First-principles data

rev-vdW-DF2 on r2SCAN+rVV10 geometries gives the reaction Si-CH3 + H2S → Si-SH + CH4 of one molecule with one Si-CH3 bond in Si₄₀C₄₄H₆₀ model of a-SiC:H at 42 at% H (one representative site: d(Si–C) = 1.89 Å, attacked Si neighbors 4 C, leaving C neighbors 3 H + 1 Si, ∠Si–C–X = 111°, 111°, 112° from this bond) (remark: not checked against measurements; the glass is a bond-switching model) an E(pre-reaction complex) − E(empty glass) − E(free molecule) of 0.86 eV.

r2SCAN+rVV10 gives the reaction Ge-Ge + NH3 → Ge-NH2 + H-Ge of one molecule with one Ge-Ge bond in non-crystalline GeSe (at one 2.5 Å bond picked for a low transition state and for a low product, with the attacked Ge bonded to 3 Se and 1 Ge, and the leaving Ge to 4 Ge at angles of 82°, 107° and 112° to the bond) (remark: not checked against measurements; a learned potential made the glass) an E(pre-reaction complex) − E(empty glass) − E(free molecule) of -0.09 eV.

r2SCAN on r2SCAN+rVV10 geometries predicts that the reaction Al-O + NH3 → Al-NH2 + H-O of one molecule with one Al-O bond in non-crystalline LaAlO₃ (one scissile bond (1.78 Å, chosen for a low TS), attacked Al center bound to 4 O, leaving-group O to 2 Al and 2 La at 99°, 109° and 136° to the scissile bond) (remark: not checked against measurements; a learned potential made the glass; other bonds change too; the search is unsure in glasses with a metal; includes a lasting rearrangement of the glass) has an E(pre-reaction complex) − E(empty glass) − E(free molecule) of 0.45 eV.

rev-vdW-DF2 on r2SCAN+rVV10 geometries predicts that the reaction Mg-O + NH3 → Mg-NH2 + H-O of one molecule with one Mg-O bond in non-crystalline MgSiO₃ (for one 1.91 Å bond chosen for a low-energy transition state, attacked Mg bonded to 5 O, leaving O bonded to 1 Si and 2 Mg at 88° and 170° to that bond) (remark: not checked against measurements; a learned potential made the glass; other bonds change too; the search is unsure in glasses with a metal) has an E(pre-reaction complex) − E(empty glass) − E(free molecule) of -1.13 eV.

rev-vdW-DF2 on r2SCAN+rVV10 geometries gives the reaction B-N + CH3OH → B-OCH3 + H-N of one molecule with one B-N bond in non-crystalline SiBCN with 8 atom % H (represented by Si₂₈B₂₄N₅₄C₈H₁₀) (for a typical B–N bond of 1.44 Å, with 2 N and 1 C neighbors on the attacked B and 2 B and 1 Si on the leaving N, whose other bonds make angles of 117° and 121° with this bond) (remark: not checked against measurements; the glass is a bond-switching model; other bonds change too; this glass's gap and easiest reactions may be those of defects; counted from a lower form of the glass) an E(pre-reaction complex) − E(empty glass) − E(free molecule) of -0.55 eV.

r2SCAN on r2SCAN+rVV10 geometries predicts that the reaction Si-OH + HBr → Si-Br + H2O of one molecule with one Si-OH bond in amorphous SiO2 with one OH group to six Si (modelled as Si36O75H6) (at one 1.61 Å bond picked for a low transition state, with the attacked Si bonded to 4 O, and the leaving O to 1 H and 1 Si at an angle of 125° to the bond) (remark: not checked against measurements; the glass is a bond-switching model) has an E(pre-reaction complex) − E(empty glass) − E(free molecule) of 0.14 eV.

r2SCAN+rVV10 predicts that the reaction Si-N + CH3OH → Si-OCH3 + H-N of one molecule with one Si-N bond in non-crystalline SiOCN with 11 atom % H (represented by Si₄₀O₄₀N₁₈C₁₀H₁₄) (a single 1.74 Å bond taken as typical, Si under attack has 2 Si–O and 2 Si–N bonds, leaving N bridges 3 Si with angles of 107° and 124° to the attacked bond) (remark: not checked against measurements; the glass is a bond-switching model) has an E(pre-reaction complex) − E(empty glass) − E(free molecule) of -0.78 eV.

rev-vdW-DF2 on r2SCAN+rVV10 geometries predicts that the reaction Si-O + CH3OH → Si-OCH3 + H-O of one molecule with one Si-O bond in Si₄₂C₁₀O₆₄ model of amorphous silicon oxycarbide containing 9 at.% carbon and no hydrogen (one bond chosen as representative, 1.63 Å long, coordination 4 O at the attacked Si and 2 Si at the leaving O, angle at that O 134°) (remark: not checked against measurements; the glass is a bond-switching model) has an E(pre-reaction complex) − E(empty glass) − E(free molecule) of -0.58 eV.